First-principles data

harmonic transition-state theory on rev-vdW-DF2 run on surface reaction CH3* → CH2* + H* over PtSi(011), Si-terminated, axes b < a < c, with a preadsorbed Si density of 15.8 per nm², 1.58 nm² of surface per periodic cell (remark: this method missed its lab check on clean surfaces' barriers; the surface itself rearranges; the layer rearranges into a lower form than its reference; the barrier may be too high, as the path starts above the reactants' lowest state; the search may have missed a lower arrangement of the layer) finished: log10 k_fwd (s⁻¹) at 200 °C = -9.9, log10 k_fwd (s⁻¹) at 300 °C = -6.0, log10 k_fwd (s⁻¹) at 400 °C = -3.2
harmonic transition-state theory on r2SCAN+rVV10//rev-vdW-DF2 run on SiCl4* → SiCl3* + Cl* step on Ni/Si-terminated NiSi(111) carrying 1.9 preadsorbed N,N'-dimethylacetamidinate (Me-amd) ligands per nm², 1.54 nm² cell, Me-amd: N,N'-dimethylacetamidinate (remark: the same calculation in rev-vdW-DF2 missed its lab check on clean surfaces' barriers; the search may have missed a lower arrangement of the layer; the saddle is mainly another motion than the bond's breaking; may be too fast, as any rise to the separated fragments isn't counted) finished: log10 k_fwd (s⁻¹) at 200 °C = 4.3, log10 k_fwd (s⁻¹) at 300 °C = 5.8, log10 k_fwd (s⁻¹) at 400 °C = 6.8, base-10 logarithm of the reaction probability per incident gas molecule at 300 °C, if not blocked by the layer = -5.5
harmonic transition-state theory on r2SCAN+rVV10//rev-vdW-DF2 run on MoO2Cl2* + Al* → MoO2Cl* + AlCl* on Mo(321) predosed to 5.4 Al per nm², 1.11 nm² of surface per periodic cell (remark: the same calculation in rev-vdW-DF2 missed its lab check on clean surfaces' barriers; it may split as it lands; may be too fast, as any rise to the separated fragments isn't counted) finished: log10 of the forward rate constant in s⁻¹ at 200 °C, per site at unit coverages = 7.4, log10 of the forward rate constant in s⁻¹ at 300 °C, per site at unit coverages = 8.3, log10 of the forward rate constant in s⁻¹ at 400 °C, per site at unit coverages = 9.0
harmonic transition-state theory on optB88-vdW//rev-vdW-DF2 run on Si2H6* → 2 SiH3* on Si-terminated Mo3Si(110) with 3.0 CO/nm² preadsorbed, 1.35 nm² of surface per periodic cell (remark: the same calculation in rev-vdW-DF2 missed its lab check on clean surfaces' barriers; an adsorbate has partly split) finished: log10 k_fwd (s⁻¹) at 200 °C = 11.1, log10 k_fwd (s⁻¹) at 300 °C = 11.4, log10 k_fwd (s⁻¹) at 400 °C = 11.6
harmonic transition-state theory on r2SCAN+rVV10//rev-vdW-DF2 run on dissociation of adsorbed (CH3)2NNH2 into adsorbed N(CH3)2 and NH2 on Rh(111) with 1.9 cyclopentadienyl (Cp) per nm² already adsorbed, 1.57 nm² of surface per periodic cell (remark: the same calculation in rev-vdW-DF2 missed its lab check on clean surfaces' barriers; the slab's lower magnetic state isn't used; may be too fast, as any rise to the separated fragments isn't counted) finished: log10 k_fwd (s⁻¹) at 200 °C = 9.3, log10 k_fwd (s⁻¹) at 300 °C = 9.9, log10 k_fwd (s⁻¹) at 400 °C = 10.3
harmonic transition-state theory on RPBE//rev-vdW-DF2 run on bond-breaking step HCOOH* → COOH* + hydrogen adatom on ruthenium (0001) with a preadsorbed PF3 density of 2.9 nm⁻², 1.02 nm² of surface per periodic cell finished: log10 k_fwd (s⁻¹) at 200 °C = 5.9, log10 k_fwd (s⁻¹) at 300 °C = 7.0, log10 k_fwd (s⁻¹) at 400 °C = 7.8, log10 kb (s⁻¹ per site, unit coverages) at 300 °C = 3.1
harmonic transition-state theory on r2SCAN+rVV10//rev-vdW-DF2 run on reaction Co(acac)3* → Co(CH3C(O)CHC(CH2)O)(acac)2* + H* on Co/Si-terminated CoSi(100) precovered with 14.1 Si per nm², 1.56 nm² cell, acac: acetylacetonate (remark: the same calculation in rev-vdW-DF2 missed its lab check on clean surfaces' barriers; the surface itself rearranges; the energy of spin polarization is rev-vdW-DF2's; the slab's lower magnetic state isn't used; may be too fast, as any rise to the separated fragments isn't counted) finished: log10 k_fwd (s⁻¹) at 200 °C = 3.7, log10 k_fwd (s⁻¹) at 300 °C = 5.5, log10 k_fwd (s⁻¹) at 400 °C = 6.8, log10 γ at 300 °C, γ = reaction probability per gas-surface collision = -8.3
harmonic transition-state theory on optB88-vdW//rev-vdW-DF2 run on reaction Ir(MeCp)(chd)* + O* → Ir(cyclo[CH2CHCHCHCHCH])(MeCp)* + OH* on Ir(211) precovered with 7.7 O per nm², 1.82 nm² cell, chd: 1,3-cyclohexadiene (remark: the same calculation in rev-vdW-DF2 missed its lab check on clean surfaces' barriers; an adsorbate's ring lies on the surface, and has nearly left its metal; an adsorbed state may be short-lived; the barrier may be far too high, as the path may not begin at the reactant's lowest pose; may be too fast, as any rise to the separated fragments isn't counted) finished: log10 of the forward rate constant in s⁻¹ at 200 °C, per site at unit coverages = -4.7, log10 of the forward rate constant in s⁻¹ at 300 °C, per site at unit coverages = -1.9, log10 of the forward rate constant in s⁻¹ at 400 °C, per site at unit coverages = 0.1
harmonic transition-state theory on RPBE//rev-vdW-DF2 run on the reaction CH3C(CH2)CH3* → CH3C(CH2)CH2* + H* on Al/Cu-terminated θ-CuAl2(101) (remark: the reactant is unbound in this method, so this means little) finished: log10 k_fwd (s⁻¹) at 200 °C = 5.5, log10 k_fwd (s⁻¹) at 300 °C = 6.7, log10 k_fwd (s⁻¹) at 400 °C = 7.5
harmonic transition-state theory on r2SCAN+rVV10//rev-vdW-DF2 run on elementary step AlH(CH3)2* → Al(CH3)2* + H* on NiAl(110) (Al/Ni termination, CH3 precoverage 5.3 nm⁻²), 0.94 nm² of surface per periodic cell (remark: the same calculation in rev-vdW-DF2 missed its lab check on clean surfaces' barriers) finished: log10 k_fwd (s⁻¹) at 200 °C = 10.7, log10 k_fwd (s⁻¹) at 300 °C = 11.2, log10 k_fwd (s⁻¹) at 400 °C = 11.5, log10 kb (s⁻¹ per site, unit coverages) at 300 °C = 10.0, base-10 logarithm of the reaction probability per incident gas molecule at 300 °C, if not blocked by the layer = 0.0
harmonic transition-state theory on RPBE//rev-vdW-DF2 run on the reaction AlCpCl* → Al(Cp)* + Cl* on Al/Cu-terminated η2-CuAl(001) (axes b < c < a) finished: log10 k_fwd (s⁻¹) at 200 °C = 10.4, log10 k_fwd (s⁻¹) at 300 °C = 10.8, log10 k_fwd (s⁻¹) at 400 °C = 11.0, log10 kb (s⁻¹ per site, unit coverages) at 300 °C = 9.2
harmonic transition-state theory on optB88-vdW//rev-vdW-DF2 run on SiCl2I* dissociation to SiCl2* + I* on the Ti5Si3(0001) surface exposing both Si and Ti (remark: the same calculation in rev-vdW-DF2 missed its lab check on barriers; the program warned about an electronic state) finished: log10 k_fwd (s⁻¹) at 200 °C = 6.4, log10 k_fwd (s⁻¹) at 300 °C = 7.4, log10 k_fwd (s⁻¹) at 400 °C = 8.2, log10 kb (s⁻¹ per site, unit coverages) at 300 °C = -5.4
harmonic transition-state theory on RPBE//rev-vdW-DF2 run on surface decomposition of MoOCl3* to MoCl3* + O* on the Si termination of Mo5Si3(110) (remark: a bond is so stretched that an adsorbate may be little more than its pieces; the barrier may be far too high, as the path may not begin at the reactant's lowest pose) finished: log10 k_fwd (s⁻¹) at 200 °C = 5.3, log10 k_fwd (s⁻¹) at 300 °C = 6.6, log10 k_fwd (s⁻¹) at 400 °C = 7.6
harmonic transition-state theory on optB88-vdW//rev-vdW-DF2 run on SiHCl3* → SiHCl2* + Cl* on the Si-terminated C54 TiSi2(111) surface with 10.3 Cl/nm² preadsorbed, 1.36 nm² of surface per periodic cell (remark: the same calculation in rev-vdW-DF2 missed its lab check on clean surfaces' barriers; the surface itself rearranges; the layer rearranges into a lower form than its reference; the layer has a lower arrangement that the search missed; counts from the reactant's rearranged layer; the top may be too high, as its layer is in a higher form than the reactant's; may include a further rebuilding of the surface) finished: log10 k_fwd (s⁻¹) at 200 °C = -13.0, log10 k_fwd (s⁻¹) at 300 °C = -8.8, log10 k_fwd (s⁻¹) at 400 °C = -5.8
harmonic transition-state theory on RPBE//rev-vdW-DF2 run on reaction SiFCH3* → SiCH3* + F* on Si-terminated ZrSi2(021) (axes c < a < b) (remark: the barrier may be too low, as DFT didn't follow the whole path) finished: log10 k_fwd (s⁻¹) at 200 °C = 6.3, log10 k_fwd (s⁻¹) at 300 °C = 7.4, log10 k_fwd (s⁻¹) at 400 °C = 8.2, log10 kb (s⁻¹ per site, unit coverages) at 300 °C = 5.4
harmonic transition-state theory on r2SCAN+rVV10//rev-vdW-DF2 run on reaction Ni(Me-amd)* + H* → Ni* + HMe-amd* on Al-terminated Ni2Al3(10-11), HMe-amd: N,N'-dimethylacetamidine, Me-amd: N,N'-dimethylacetamidinate (remark: the same calculation in rev-vdW-DF2 missed its lab check on barriers) finished: log10 of the forward rate constant in s⁻¹ at 200 °C, per site at unit coverages = -6.1, log10 of the forward rate constant in s⁻¹ at 300 °C, per site at unit coverages = -3.0, log10 of the forward rate constant in s⁻¹ at 400 °C, per site at unit coverages = -0.8, log10 kb (s⁻¹ per site, unit coverages) at 300 °C = 3.2
harmonic transition-state theory on rev-vdW-DF2 run on Si2H6* + Cl* → SiH3SiH2* + HCl* on CoSi2(111) (Si termination, precovered with 9.0 Cl per nm²), 1.12 nm² of surface per periodic cell (remark: this method missed its lab check on clean surfaces' barriers; the surface itself rearranges; the layer rearranges into a higher form than its reference, and a lower one may exist; the barrier may be too high, as the path starts above the reactants' lowest state; may include a further rebuilding of the surface) finished: log10 of the forward rate constant in s⁻¹ at 200 °C, per site at unit coverages = -12.6, log10 of the forward rate constant in s⁻¹ at 300 °C, per site at unit coverages = -8.4, log10 of the forward rate constant in s⁻¹ at 400 °C, per site at unit coverages = -5.5
harmonic transition-state theory on RPBE//rev-vdW-DF2 run on reaction Al(C2H5)(EtCp)* → Al(C2H5)* + (EtCp)* on Al/Ru-terminated RuAl(110) (remark: an adsorbate's ring lies on the surface, and has nearly left its metal) finished: log10 k_fwd (s⁻¹) at 200 °C = 11.1, log10 k_fwd (s⁻¹) at 300 °C = 11.5, log10 k_fwd (s⁻¹) at 400 °C = 11.8
harmonic transition-state theory on r2SCAN+rVV10//rev-vdW-DF2 run on dissociation of adsorbed Si2H6 into 2 SiH3* on Si-terminated tetragonal MoSi2(112) precovered with 6.5 Br atoms nm⁻², 1.24 nm² of surface per periodic cell (remark: the same calculation in rev-vdW-DF2 missed its lab check on clean surfaces' barriers; the surface itself rearranges; the layer has a lower arrangement that the search missed; DFT didn't follow the whole path) finished: log10 k_fwd (s⁻¹) at 200 °C = -7.8, log10 k_fwd (s⁻¹) at 300 °C = -4.6, log10 k_fwd (s⁻¹) at 400 °C = -2.3
harmonic transition-state theory on optB88-vdW//rev-vdW-DF2 run on reaction Hf(N(CH3)2)3N* + H* → Hf(N(CH3)2)2N* + HN(CH3)2* on Hf/N-terminated HfN(100) (remark: the same calculation in rev-vdW-DF2 missed its lab check on barriers; a much lower path may exist) finished: log10 of the forward rate constant in s⁻¹ at 200 °C, per site at unit coverages = -12.4, log10 of the forward rate constant in s⁻¹ at 300 °C, per site at unit coverages = -8.0, log10 of the forward rate constant in s⁻¹ at 400 °C, per site at unit coverages = -4.9, log10 kb (s⁻¹ per site, unit coverages) at 300 °C = 1.2
harmonic transition-state theory on r2SCAN+rVV10//rev-vdW-DF2 run on dissociation of SiF3CH3* into SiF2CH3* and F* on the Si-terminated HfSi(210) surface (lattice parameters b < c < a) (remark: the same calculation in rev-vdW-DF2 missed its lab check on barriers; DFT didn't follow the whole path) finished: log10 k_fwd (s⁻¹) at 200 °C = 7.2, log10 k_fwd (s⁻¹) at 300 °C = 8.1, log10 k_fwd (s⁻¹) at 400 °C = 8.8, log10 kb (s⁻¹ per site, unit coverages) at 300 °C = 4.3, log10 γ at 300 °C, γ = reaction probability per gas-surface collision = -2.3
harmonic transition-state theory on r2SCAN+rVV10//rev-vdW-DF2 run on the reaction Zr(CH3)Cp2Cl* → ZrCp2Cl* + CH3* on Al-terminated D023-ZrAl3(110) (remark: the same calculation in rev-vdW-DF2 missed its lab check on barriers; only an estimate, as no saddle converged) finished: log10 k_fwd (s⁻¹) at 200 °C = 6.4, log10 k_fwd (s⁻¹) at 300 °C = 7.4, log10 k_fwd (s⁻¹) at 400 °C = 8.2, log10 kb (s⁻¹ per site, unit coverages) at 300 °C = 2.1